EuMg2Ge2 (No. 139) was studied in PBEsol, where its density of states within about 0.2 eV of the Fermi level equals 0.794 states/eV per atom, its spin polarisation near the Fermi level equals 51.34 % and its largest spin moment on one atom equals 6.562 μB.
Within LDA, Ag6Pd (R-3) is found to have a density of states within about 0.2 eV of the Fermi level of 0.295 states/eV per atom, a shear modulus (Hill average) of 42.52 GPa, a Young's modulus (Hill average) of 116.5 GPa, an elastic constant C11 of 225.9 GPa, an elastic constant C12 of 121.5 GPa and an elastic constant C13 of 101.0 GPa.